First-principles data

We ran hybrid DFT (HSE06) on dirubidium tetrathiomolybdate (Rb2MoS4) in Pnma and found that its calculated least direct gap is 2.29 eV.

We ran hybrid DFT (HSE06) on SrV3O7 in Pmmn and found that its calculated least direct gap is 3.91 eV, its density is 3.81 g/cm³ and its energy above competing phases is -10 meV/atom.

When ZnBeTe2 in P-4m2 is calculated with hybrid DFT (HSE06), the calculated least direct gap is 2.81 eV and the calculated band gap with spin-orbit coupling is 2.24 eV.

When CrCl2F in C2/m is calculated with hybrid DFT (HSE06), the calculated least direct gap is 4.05 eV.